Simulation summary

SnSiAs2 (space group I-42d) was studied in r2SCAN meta-GGA, where its density equals 5.061 g/cm³, its mean distance to the nearest neighbour equals 2.503 Å, its lattice constant a equals 6.796 Å, its lattice constant c equals 8.428 Å and its mean distance from the Sn site to its 4 nearest neighbours equals 2.930 Å.

MoWC₂ (space group #2) was studied in HSE06 hybrid DFT, where its computed band gap equals 0.0 eV. As measured, MoWC2 (hexagonal, P-6m2) has a band gap of 0 eV (a metal, no gap).